Calculations on Al2Sr2Si3 (space group #12) with r2SCAN yield a mean Bader basin volume (Sr) of 20.1 Å³, a mean Bader basin volume (Al) of 9.7 Å³ and a mean Bader basin volume (Si) of 37.3 Å³.

Calculations on Ga2ZnLa3 (space group #164) with r2SCAN yield a bulk modulus of 53 GPa.

Calculations on InSr2SbSe5 (space group #36) with r2SCAN+rVV10 yield an electron density of states mass of 0.27 m_e, an effective density of conduction states at 300 K of 3.6e+18 per cm³, a distance to the next conduction band of 0.15 eV, a hole mass of 0.52 m_e, a hole density of states mass of 0.91 m_e and an effective density of valence states at 300 K of 2.2e+19 per cm³.

Calculations on V3MnS8 (space group #186) with r2SCAN yield an electrons per atom (filled shells, Mn 3d) of 5.3, a band centre from the Fermi level (filled shells, Mn 3d) of -3.59 eV, an electrons per atom (filled shells, V 3d) of 3.7, a band centre from the Fermi level (filled shells, V 3d) of -2.57 eV, an electrons per atom (filled shells, S 3p) of 4.5 and a band centre from the Fermi level (filled shells, S 3p) of -3.14 eV.

With r2SCAN, we obtain for BiSnRh2 (space group #187) a plasma frequency of 6.38 eV, a rms Fermi velocity of 8.35 ×10⁵ m/s, a resistivity times mean free path of 10.2 ×10⁻¹⁶ Ω m², a lowest plasma frequency of 4.97 eV, a highest plasma frequency of 6.98 eV and a resistivity times mean free path along best axis of 8.67 ×10⁻¹⁶ Ω m².

Calculations on Co2RbAs2 (space group #139) with r2SCAN yield an interband ε2 (0.5 eV) of 9.0, an interband ε2 (0.75 eV) of 9.3, an interband ε2 (1 eV) of 9.2, an interband ε2 (1.25 eV) of 8.8, an interband ε2 (1.5 eV) of 16 and an interband ε2 (2 eV) of 14.

Calculations on C4H8N2O5 (space group #14) with r2SCAN+rVV10 yield a mean Bader basin volume (C) of 5.7 Å³, a mean Bader basin volume (H) of 2.8 Å³, a mean Bader basin volume (O) of 17.7 Å³ and a mean Bader basin volume (N) of 13.3 Å³.

Calculations on LaYPd4In2 (space group P-6m2) with r2SCAN yield a field gradient Vzz (La) of -9.04 ×10²¹ V/m², a field gradient's asymmetry (La) of 0.00, a quadrupole coupling size (La) of 45.0 MHz, a highest NQR line (La) of 9.65 MHz, a field gradient Vzz (Y) of -4.48 ×10²¹ V/m² and a field gradient's asymmetry (Y) of 0.00.

With r2SCAN, we obtain for Zn3Ti (space group #59) a states at the Fermi level of 0.56 per eV per atom.

With r2SCAN, we obtain for Zr2Pd4In3 (space group P-3m1) a nearest neighbours (Zr–Pd) of 2.73 Å and a nearest neighbours (Pd–In) of 2.77 Å.

With r2SCAN, we obtain for Cr4Zr2Si5 (space group #72) a resistivity times mean free path along worst axis of 68.2 ×10⁻¹⁶ Ω m².

With r2SCAN, we obtain for Al2Au2Pd (space group #36) an electrons per atom (filled shells, Pd 4d) of 9.4, a band centre from the Fermi level (filled shells, Pd 4d) of -3.50 eV, an electrons per atom (filled shells, Au 5d) of 9.6, a band centre from the Fermi level (filled shells, Au 5d) of -5.58 eV, an electrons per atom (filled shells, Al 3p) of 2.3 and a band centre from the Fermi level (filled shells, Al 3p) of -4.25 eV.